Simulation summary

## diamond-cubic Ge (Fd-3m), interstitial H next to interstitial H
HSE06 results
defect magnetic moment μ in the q = 0 state: 0 μ_B

## A15 AlV3, (1 0 0) facet, V2Al termination above V and, on the other side, V termination above V2Al
r2SCAN results
average surface energy: 2.30 J m-2
half the trace of the mean surface stress tensor (tensile positive): 1.7 N/m

## α-quartz SiO2 (P3221), N on O's site next to interstitial Cu
HSE06 results
remark: the host may rearrange around N_O–Cu_i(-2)
defect magnetic moment μ in the q = -2 state: 0 μ_B

## Al3BC3 (P6_3cm, #185), self-trapped electron
r2SCAN results
remark: no self-trapped carrier was found
self-trapping energy: 0.00 eV